Calculated properties

ωB97M-V//ωB97X-D3(BJ) run on gaseous WOCl2, name: dichlorooxotungsten (remark: a ground state's spin is unsure) finished: contribution of tungsten 5d atomic orbitals to the molecular orbital that loses an electron on vertical ionization = 70 %, contribution of chlorine 3p atomic orbitals to the molecular orbital that loses an electron on vertical ionization = 27 %, √⟨r²⟩ of the orbital emptied upon vertical ionization = 1.6 angstrom
ωB97M-V//ωB97X-D3(BJ) run on gaseous WCl3Br2, name: dibromotrichlorotungsten finished: contribution of tungsten 5d atomic orbitals to the molecular orbital that loses an electron on vertical ionization = 62 %, contribution of chlorine 3p atomic orbitals to the molecular orbital that loses an electron on vertical ionization = 21 %, contribution of bromine 4p atomic orbitals to the molecular orbital that loses an electron on vertical ionization = 14 %, √⟨r²⟩ of the orbital emptied upon vertical ionization = 1.8 angstrom
ωB97M-V//ωB97X-D3(BJ) run on gaseous WH2, name: tungsten dihydride finished: contribution of tungsten 5d atomic orbitals to the molecular orbital that loses an electron on vertical ionization = 99 %, √⟨r²⟩ of the orbital emptied upon vertical ionization = 1.2 angstrom
ωB97M-V//ωB97X-D3(BJ) run on gaseous WO2(NMe2), name: (dimethylamido)dioxotungsten finished: contribution of tungsten 5d atomic orbitals to the molecular orbital that loses an electron on vertical ionization = 55 %, contribution of tungsten 6s atomic orbitals to the molecular orbital that loses an electron on vertical ionization = 29 %, contribution of oxygen 2p atomic orbitals to the molecular orbital that loses an electron on vertical ionization = 9 %, proportion of the orbital losing an electron on vertical ionization that is not described by the free atoms' occupied shells = 4 %, √⟨r²⟩ of the orbital emptied upon vertical ionization = 1.5 angstrom
ωB97M-V//ωB97X-D3(BJ) run on gaseous WCp2, name: bis(cyclopentadienyl)tungsten finished: contribution of tungsten 5d atomic orbitals to the molecular orbital that loses an electron on vertical ionization = 75 %, contribution of carbon 2p atomic orbitals to the molecular orbital that loses an electron on vertical ionization = 24 %, √⟨r²⟩ of the orbital emptied upon vertical ionization = 1.7 angstrom
ωB97M-V//ωB97X-D3(BJ) run on gaseous WCp(CO)(NO), name: carbonyl(cyclopentadienyl)(nitrosyl)tungsten (remark: a ground state's spin is unsure) finished: contribution of tungsten 5d atomic orbitals to the molecular orbital that loses an electron on vertical ionization = 67 %, contribution of carbon 2p atomic orbitals to the molecular orbital that loses an electron on vertical ionization = 18 %, contribution of oxygen 2p atomic orbitals to the molecular orbital that loses an electron on vertical ionization = 10 %, √⟨r²⟩ of the orbital emptied upon vertical ionization = 1.8 angstrom
ωB97M-V//ωB97X-D3(BJ) run on gaseous WCl5(AsH3), name: (arsine)pentachlorotungsten finished: contribution of tungsten 5d atomic orbitals to the molecular orbital that loses an electron on vertical ionization = 62 %, contribution of chlorine 3p atomic orbitals to the molecular orbital that loses an electron on vertical ionization = 35 %, √⟨r²⟩ of the orbital emptied upon vertical ionization = 1.8 angstrom